optB88-vdW//r2SCAN+rVV10 run on clean (0001) facet of Ru, reaction Ru(dmbd)(CO)3 → Ru(dmbd)(CO)2* + CO* (Ru(dmbd)(CO)3 = tricarbonyl(2,3-dimethylbutadiene)ruthenium) at a full inhibitor layer of trimethoxy(propyl)silane (bound by Si(nPr)(OMe)3 → SiC6H15O3* + ½ H2; 1.9 per nm²), 1.57 nm² supercell (remark: not checked against measurements; from a constrained structure, not a true saddle; the inhibitors move aside, over an unknown barrier; the top may be a constrained point on the way into the layer) finished: transition-state energy (relative to the separated reactants) = 2.54 eV
ωB97M-V//r2SCAN+rVV10 run on amorphous Al2O3 with 7.2 F per nm², reaction MoO2Cl2 → MoO2Cl* + Cl* at a full inhibitor layer of aniline (bound by aniline → aniline*; 0.9 per nm²), 1.11 nm² cell (remark: not checked against measurements; from a constrained structure, not a true saddle; one patch of a glass that a learned potential made; the constraint may raise the top; the slab has a lower form) finished: transition-state energy (relative to the separated reactants) = -0.49 eV, activation barrier (from the adsorbed state) = 0.47 eV
rev-vdW-DF2//r2SCAN+rVV10 run on clean (110) facet of W, reaction HfCl4 → HfCl3* + Cl* at a full inhibitor layer of trichloro(propyl)silane (bound by Si(nPr)Cl3 → SiC3H7* + 3 Cl*; 1.3 per nm²), 1.48 nm² supercell (remark: not checked against measurements; from a constrained structure, not a true saddle; the inhibitors move aside, over an unknown barrier) finished: transition-state energy (relative to the separated reactants) = -1.40 eV, shift of the transition-state energy by the inhibitor (inhibited less uninhibited surface, each at its best site) = 1.22 eV
HSE06-D3(BJ)//r2SCAN+rVV10 run on amorphous SiO2 surface with an OH density of 4.1 nm⁻², reaction O-H* + HfCp(NMe2)3 → O-Hf(C5H5)(NMe2)2* + HNMe2 (HfCp(NMe2)3 = (cyclopentadienyl)tris(dimethylamido)hafnium) at a full inhibitor layer of trimethoxy(phenyl)silane (bound by SiPh(OMe)3 + H* → SiC8H11O2* + CH4O; 2.1 per nm²), 1.45 nm² supercell (remark: not checked against measurements; an unconfirmed saddle; one patch of a glass that a learned potential made; the slab has a lower form) finished: transition-state energy (relative to the separated reactants) = 0.37 eV, activation barrier (from the adsorbed state) = 1.17 eV, shift of the transition-state energy by the inhibitor (inhibited less uninhibited surface, each at its best site) = 2.03 eV
rev-vdW-DF2//r2SCAN+rVV10 run on amorphous Si3N4, surface groups: 4.3 NH2/nm² + 4.3 NH/nm², reaction [C7H5O2]* + Ru(EtCp)2 → EtCp* + [C7H5O2]Ru(EtCp) (Ru(EtCp)2 = bis(ethylcyclopentadienyl)ruthenium) at a full inhibitor layer of benzoic acid (bound by PhCOOH + NH2* → C7H5O2* + NH3; 4.3 per nm²), less one molecule per cell,, 1.16 nm² supercell (remark: not checked against measurements; from a constrained structure, not a true saddle; its edge-sharing tetrahedra may be unusually reactive; one patch of a glass that a learned potential made; the slab has a lower form) finished: transition-state energy (relative to the separated reactants) = 6.24 eV, activation barrier (from the adsorbed state) = 6.95 eV
optB88-vdW//r2SCAN+rVV10 run on pristine (100) surface of TiN, reaction [C2F3O2]* + MoCl5 → Cl* + [C2F3O2]MoCl4* at a full inhibitor layer of CF3COOH (bound by CF3COOH → C2O2F3* + ½ H2; 5.6 per nm²), 1.78 nm² supercell (remark: not checked against measurements; from a constrained structure, not a true saddle) finished: transition-state energy (relative to the separated reactants) = 3.56 eV, activation barrier (from the adsorbed state) = 4.03 eV
HSE06-D3(BJ)//r2SCAN+rVV10 run on amorphous HfO2 surface with an OH density of 6.7 nm⁻², reaction O-[C6H15Si]* + HfCp(NMe2)3 → O-Hf(C5H5)(NMe2)2* + [C6H15Si]NMe2 (HfCp(NMe2)3 = (cyclopentadienyl)tris(dimethylamido)hafnium) at a full inhibitor layer of butyl(dimethylamino)dimethylsilane (bound by SiMe2(nBu)(NMe2) + H* → SiC6H15* + C2H7N; 2.5 per nm²), 1.19 nm² supercell (remark: not checked against measurements; from a constrained structure, not a true saddle; one patch of a glass that a learned potential made) finished: transition-state energy (relative to the separated reactants) = 3.69 eV, activation barrier (from the adsorbed state) = 4.51 eV
optB88-vdW//r2SCAN+rVV10 run on amorphous TiO2 surface with an OH density of 4.1 nm⁻², reaction Ru(tmm)(CO)3 → Ru(tmm)(CO)2* + CO (Ru(tmm)(CO)3 = tricarbonyl(trimethylenemethane)ruthenium) at a full inhibitor layer of aniline (bound by aniline + OH* → C6H6N* + H2O; 2.7 per nm²), 1.46 nm² supercell (remark: not checked against measurements; from a constrained structure, not a true saddle; one patch of a glass that a learned potential made) finished: transition-state energy (relative to the separated reactants) = 0.54 eV, activation barrier (from the adsorbed state) = 1.63 eV, shift of the transition-state energy by the inhibitor (inhibited less uninhibited surface, each at its best site) = -0.18 eV
rev-vdW-DF2//r2SCAN+rVV10 run on bare Cu(111), reaction [C4H9S]* + Zr(NMe2)4 → NMe2* + [C4H9S]Zr(NMe2)3* (Zr(NMe2)4 = tetrakis(dimethylamido)zirconium) at a full inhibitor layer of butanethiol (bound by BuSH → C4H9S* + ½ H2; 6.1 per nm²), 1.48 nm² cell (remark: not checked against measurements; a higher saddle may lie on the way; a surface atom is drawn up, over an unknown barrier; an inhibitor lifts off the surface, over an unknown barrier; from a constrained structure, not a true saddle) finished: transition-state energy (relative to the separated reactants) = 2.20 eV, activation barrier (from the adsorbed state) = 2.63 eV